Calculated properties

Compound & Symmetry & Method & Result & experiment \\
\hline
InSnTe2 & R-3m & r2SCAN+rVV10 & density ρ 6.62 g/cc; ΔE vs. competing phases 40 meV atom⁻¹; E_coh per atom 3.10 eV/atom; total DOS at the Fermi energy 0.43 per eV per atom & - \\
FeCaC & P4/nmm & r2SCAN+rVV10 & density ρ 3.73 g/cc; ΔE vs. competing phases 167 meV atom⁻¹; E_coh per atom 4.95 eV/atom; total DOS at the Fermi energy 0.36 per eV per atom & - \\
As2TeSe2 & P21/c & r2SCAN+rVV10 & density ρ 5.20 g/cc; E_coh per atom 2.88 eV/atom & - \\
InHoS2 & R-3m & r2SCAN+rVV10 & density ρ 5.73 g/cc; ΔE vs. competing phases 65 meV atom⁻¹ & - \\
Zn10YCa & Pmmm & DFT (r2SCAN) & density ρ 6.46 g/cc; ΔE vs. competing phases -5 meV atom⁻¹; E_coh per atom 2.05 eV/atom; total DOS at the Fermi energy 0.30 per eV per atom & - \\
Tl3LaO6 & P21/m & DFT (r2SCAN) & density ρ 9.80 g/cc; ΔE vs. competing phases 41 meV atom⁻¹; E_coh per atom 4.21 eV/atom & - \\
SnSr2O4 & Pbam & DFT (r2SCAN) & density ρ 5.73 g/cc; ΔE vs. competing phases 36 meV atom⁻¹; E_coh per atom 5.21 eV/atom & - \\
MnRe8Ce8Ca7H48 & F-43m & DFT (r2SCAN) & density ρ 6.32 g/cc; ΔE vs. competing phases -4 meV atom⁻¹; E_coh per atom 3.66 eV/atom & - \\
ReTa63N64 & I4/mmm & DFT (r2SCAN) & density ρ 15.09 g/cc; ΔE vs. competing phases 380 meV atom⁻¹; E_coh per atom 7.33 eV/atom; total DOS at the Fermi energy 0.30 per eV per atom & - \\
VNb3Se6 & P6322 & DFT (r2SCAN) & density ρ 6.56 g/cc; ΔE vs. competing phases -24 meV atom⁻¹; E_coh per atom 5.02 eV/atom; total DOS at the Fermi energy 0.07 per eV per atom & - \\
ZrTe5 & Cmcm & r2SCAN+D4 & density ρ 5.86 g/cc; total DOS at the Fermi energy 0.024 per eV per atom & density = 6.079 g/cm³ (298 K, pycnometry) \\
Sc3BO6 & Cmc21 & r2SCAN+rVV10 & density ρ 4.01 g/cc; ΔE vs. competing phases 47 meV atom⁻¹; E_coh per atom 7.18 eV/atom & - \\